DFT results

Rb4PdPtC4 [C2/m] by DFT-PBE → modulus of rigidity (Hill average) 14.70 GPa, Young's modulus E in the Hill approximation 38.43 GPa, maximum zone-centre vibrational frequency of the computational cell 1804 cm-1, ΔE_mix vs. P3̄m1 Rb₂PdC₂ and P3̄m1 Rb₂PtC₂ 0.293 meV atom⁻¹, ν_VRH 0.307, longitudinal sound speed in the polycrystalline material 3.542 km s⁻¹
monoclinic ordered Sn₀.₅Ge₀.₅SSe [Pm, no. 6] by PET-OMat-S+D3(BJ) (machine-learned potential) → modulus of rigidity (Hill average) 18.01 GPa, Young's modulus E in the Hill approximation 46.71 GPa, ν_VRH 0.297
tetragonal Na₂HF [P4/mmm, no. 123] by PW91 → modulus of rigidity (Hill average) 24.44 GPa, Young's modulus E in the Hill approximation 59.27 GPa, ΔE_mix vs. Fm3̄m NaF and Fm3̄m NaH 6.416 meV atom⁻¹, ν_VRH 0.213, longitudinal sound speed in the polycrystalline material 5.698 km s⁻¹, transverse elastic wave velocity in the polycrystal 3.442 km s⁻¹
CuPd3 [Pm-3m] by PET-OMat-S (machine-learned potential) → modulus of rigidity (Hill average) 47.83 GPa, Young's modulus E in the Hill approximation 130.8 GPa, maximum zone-centre vibrational frequency of the computational cell 220.3 cm-1, mixing enthalpy (reference states: Pd and Cu, both in space group Fm3̄m) -77.48 meV atom⁻¹, ν_VRH 0.367, longitudinal sound speed in the polycrystalline material 4.557 km s⁻¹